We ran LDA on a sheet of 1T-HfS2 (space group P-3m1) (2 layers) and found that its effective mass of electrons is 0.42 m0. We ran PBE+D3(BJ) on P substituting for Se in BiSb3SeTe5 (space group Cm) (1 in 4) and found that its substitutional energy is 1.13 eV. We ran PBE+D3(BJ) on a 2D form of Bi2InSbSe3Te3 and found that its E_vac − E_CBM is 4.73 eV. When S3Se5Sn4 (space group P1) is calculated with PET-MAD-S 1.6 (machine-learned potential), the V/N is 30.3 Å3/atom. When Zn substituting for Ga (next to 4 Sb) in Ga2AlAsSb2 (space group P21) (1 in 8) is calculated with PBEsol, the substitutional energy is 0.39 eV. When TiNbVTaO8 (space group Pm) is calculated with PBEsol, the V/N is 11.0 Å3/atom. When Al4Ga2As3I3 (space group Cm) is calculated with rVV10, the ΔHf is -0.29 eV/atom. When TiWO4 (space group I-4m2) is calculated with r2SCAN, the N(E) within ~0.2 eV of EF is 0.306 states/eV per atom. When the (11-20) surface of AlGaNP (space group R3m) (8.6 Å thick film) is calculated with LDA (remark: doubtful: it includes the strain energy of another functional's geometry), the surface energy σ is 0.62 J m⁻². When the (1 0 0) surface of CdGeTe4Tl2 (space group I-42m) (8.3 Å thick film) is calculated with PBEsol, the VBM depth below vacuum is 5.28 eV. When a (10-10) film of InP (about 10 Å thick, with N for the outermost P) is calculated with PBE (remark: doubtful), the N(E) within ~0.2 eV of EF is 0.660 states/eV per atom. We ran PBEsol on the (0 0 1) surface of Co3Se4 (space group C2/m) (5.3 Å thick film) and found that its work function Φ is 5.01 eV.